Simulation summary

According to HSE06 on r²SCAN geometries, an O atom (bonded to 1 In and 3 Zn; 2.93 Å from the defect) at an O vacancy with one H 2.9 Å away (charge -1; as H on metal; the missing O was bonded to 1 In and 3 Zn; the metals nearest to the vacant site are Zn at 1.5 Å, Zn at 1.6 Å, Zn at 1.9 Å, In at 2.7 Å and In at 2.9 Å) in amorphous In-Zn oxide (In:Zn = 1:2) (remark: such values missed their lab check; a learned potential made the glass; metals trap two of the electrons, and in HSE06 such forms are almost never as stable as charge +1) has a quadrupole coupling C_Q of ¹⁷O of 1.33 MHz.

According to LAK on r²SCAN geometries, an O atom (bonded to 3 In; 3.68 Å from the defect) at an O vacancy with one H 3.4 Å away (charge -1; as H on metal; the missing O was bonded to 3 In and 1 Zn; the metals nearest to the vacant site are In at 1.7 Å, In at 2.0 Å, In at 2.4 Å, In at 2.5 Å and Zn at 3.7 Å) in amorphous In-Zn-O with In:Zn = 5:1 (remark: such values missed their lab check; a learned potential made the glass; the structure isn't a minimum in HSE06; it may ionize in a larger cell; metals trap two of the electrons, and in HSE06 such forms are almost never as stable as charge +1) has a quadrupole coupling C_Q of ¹⁷O of 4.88 MHz.

At the r2SCAN meta-GGA level, an O atom (bonded to 2 In and 2 Zn; 1.93 Å from the defect) at interstitial H (charge -1; as a hydroxyl; nearest metals Zn at 2.5 Å, Zn at 2.6 Å, Zn at 2.7 Å, Zn at 2.7 Å and Zn at 2.8 Å) in amorphous In-Zn-O with In:Zn = 1:3 (remark: such values missed their lab check; a learned potential made the glass; it may ionize in a larger cell; metals trap two of the electrons, and in HSE06 such forms are almost never as stable as charge +1; includes a lasting rearrangement of the glass) shows a quadrupole coupling C_Q of ¹⁷O of 3.14 MHz and a field-gradient asymmetry η of 0.24.

At the LAK on r²SCAN geometries level, an O atom (bonded to 1 In, 1 Ga and 2 Zn; 3.62 Å from the defect) at an O vacancy holding one H (charge -1; as H on metal; the missing O was bonded to 1 In and 3 Zn; nearest metals In at 1.6 Å, Zn at 2.0 Å, Zn at 2.0 Å, Zn at 2.2 Å and Zn at 3.1 Å) in amorphous In-Ga-Zn-O (In:Ga:Zn = 2:1:3) (remark: such values missed their lab check; a learned potential made the glass; it may ionize in a larger cell; metals trap two of the electrons, and in HSE06 such forms are almost never as stable as charge +1) shows a quadrupole coupling C_Q of ¹⁷O of 3.99 MHz.

At the HSE06 on r²SCAN geometries level, an O atom (bonded to 2 In and 2 Zn; 3.68 Å from the defect) at an O vacancy holding one H (charge +1; as H on metal; the missing O was bonded to 1 In, 1 Ga and 1 Zn; nearest metals Ga at 1.8 Å, Zn at 2.3 Å, In at 2.6 Å, Ga at 3.2 Å and Zn at 3.3 Å) in amorphous In-Ga-Zn oxide (In:Ga:Zn = 1:2:1) (remark: such values missed their lab check; a learned potential made the glass) shows a quadrupole coupling C_Q of ¹⁷O of -1.01 MHz.

At the HSE06 on r²SCAN geometries level, an O atom (bonded to 2 In and 2 Zn; 3.66 Å from the defect) at an O vacancy holding two H (charge 0; as one H on metal and a hydroxyl; the missing O was bonded to 2 In and 1 Ga; nearest metals Ga at 1.9 Å, In at 2.3 Å, In at 2.5 Å, Zn at 3.2 Å and Zn at 3.8 Å) in amorphous In-Ga-Zn-O (In:Ga:Zn = 5:1:6) (remark: such values missed their lab check; a learned potential made the glass; it may ionize in a larger cell) shows a quadrupole coupling C_Q of ¹⁷O of -2.48 MHz.

According to LAK on r²SCAN geometries, an O atom (bonded to 3 Ga; 3.46 Å from the defect) at an O vacancy holding two H (charge +2; as one H on metal and a hydroxyl; the missing O was bonded to 2 Ga and 1 Zn; nearest metals Ga at 1.5 Å, Zn at 2.4 Å, Ga at 2.5 Å, Zn at 3.1 Å and Zn at 3.3 Å) in amorphous Ga-Zn-O with Ga:Zn = 1:1 (remark: such values missed their lab check; a learned potential made the glass) has a quadrupole coupling C_Q of ¹⁷O of 5.72 MHz.

At the HSE06 on r²SCAN geometries level, an O atom (bonded to 3 In and 1 Zn; 3.81 Å from the defect) at an O vacancy (charge +2; the missing O was bonded to 1 Ga and 3 Zn; nearest metals Zn at 2.0 Å, Zn at 2.1 Å, Zn at 2.1 Å, Ga at 2.5 Å and Zn at 3.2 Å) in amorphous In-Ga-Zn oxide (In:Ga:Zn = 1:3:6) (remark: such values missed their lab check; a learned potential made the glass) shows a quadrupole coupling C_Q of ¹⁷O of 3.72 MHz.

According to r2SCAN meta-GGA, an O atom (bonded to 3 Ga; to 2 Ga and 1 Zn without the defect; 2.23 Å from the defect) at an O vacancy holding two H (charge 0; as two H on metals; the missing O was bonded to 3 Ga; nearest metals Ga at 1.7 Å, Ga at 1.9 Å, Ga at 2.1 Å, Zn at 2.9 Å and Ga at 3.0 Å) in amorphous Ga-Zn-O with Ga:Zn = 5:1 (remark: such values missed their lab check; a learned potential made the glass) has a quadrupole coupling C_Q of ¹⁷O of 6.18 MHz and a field-gradient asymmetry η of 0.39.

According to r2SCAN meta-GGA, an O atom (bonded to 1 Ga and 2 Zn at 1.88 to 1.98 Å) in amorphous Ga-Zn oxide (Ga:Zn = 1:5) (defect-free, quenched sample 6) (remark: such values missed their lab check; a learned potential made the glass) has a quadrupole coupling C_Q of ¹⁷O of 3.54 MHz and a field-gradient asymmetry η of 0.44.

According to r2SCAN meta-GGA, an O atom (bonded to 3 In and 1 Zn; 2.66 Å from the defect) at an O vacancy with one H 4.0 Å away (charge -1; as H on metal; the missing O was bonded to 2 In and 2 Zn; the metals nearest to the vacant site are Ga at 1.6 Å, In at 1.6 Å, Zn at 2.1 Å, Ga at 3.2 Å and Zn at 3.4 Å) in amorphous In-Ga-Zn oxide (In:Ga:Zn = 3:1:1) (remark: such values missed their lab check; a learned potential made the glass; it may ionize in a larger cell; metals trap two of the electrons, and in HSE06 such forms are almost never as stable as charge +1) has a quadrupole coupling C_Q of ¹⁷O of 3.17 MHz and a field-gradient asymmetry η of 0.44.

According to HSE06 on r²SCAN geometries, an O atom (bonded to 1 In and 2 Ga; 2.95 Å from the defect) at interstitial H (charge -1; as a hydroxyl; nearest metals Ga at 2.3 Å, In at 2.8 Å, In at 2.8 Å, In at 2.9 Å and Ga at 2.9 Å) in amorphous In-Ga-Zn oxide (In:Ga:Zn = 2:3:1) (remark: such values missed their lab check; a learned potential made the glass; metals trap two of the electrons, and in HSE06 such forms are almost never as stable as charge +1; includes a lasting rearrangement of the glass) has a quadrupole coupling C_Q of ¹⁷O of 5.36 MHz.